Calculated properties

Compound  Case  Method  Remark  Jump length across the barrier [Å]  Largest net atomic displacement in the glass network on barrier crossing [Å]  Barrier height of that single hop above the higher of its two minima, at coarser numerical settings [eV]  Barrier height of that single hop above the lower of its two minima, at coarser numerical settings [eV]
low-density amorphous SiO2  one Kr atom, at one supercell's bottleneck, ringed by 8 Si and 8 O atoms and centred 2.36 Å from the nearest atom of the empty host, with a closest Kr–O contact of 2.78 Å  r2SCAN+rVV10  the glass is a bond-switching model  5.1  0.8  0.67  1.23